LiCu2Ge [Fm-3m] by PBEsol -> bulk resistivity at room temperature 6.7 μΩ cm
ZrNi$_{2}$Zn$_{3}$ [P6/mmm, no. 191] by r2SCAN -> bulk resistivity at room temperature 31.1 μΩ cm
Sc3IrGa2Al3 [P-62m] by PBEsol -> bulk resistivity at room temperature 29.3 μΩ cm
Rh$_{2}$CoAl$_{3}$ [P-3m1, no. 164] by r2SCAN -> bulk resistivity at room temperature 4.3 μΩ cm
YRuPO [P4/nmm, no. 129] by PBEsol -> bulk resistivity at room temperature 52.3 μΩ cm
CaAu$_{2}$GaGe [I4mm, no. 107], on the lattice of CaRh2GaGe by PBEsol -> bulk resistivity at room temperature 19.9 μΩ cm
Ta$_{4}$ZrVN$_{6}$ [P-6, no. 174], on the lattice of Ta4NbVN6 by r2SCAN -> bulk resistivity at room temperature 22.7 μΩ cm
MgAuSb [F-43m, no. 216], on the lattice of MgPtSb by r2SCAN (remark: doubtful) -> bulk resistivity at room temperature 28.8 μΩ cm